First-principles data

r²SCAN run on orthorhombic ZrHf2 in Pmmm finished: volume = 22.4 Å³/atom
HSE06 run on triclinic Te4I3Cl in P-1 finished: computed least direct gap = 1.81 eV
r2SCAN+rVV10 run on trigonal AlCaSiH in P3m1 finished: density = 2.31 g/cm³, cohesive energy = 3.76 eV/atom
r2SCAN+rVV10 run on hexagonal Bi2FeY6 in P-62m finished: density = 6.63 g/cm³, energy above competing phases = 13 meV/atom, cohesive energy = 4.52 eV/atom, states at Fermi level = 0.83 per eV per atom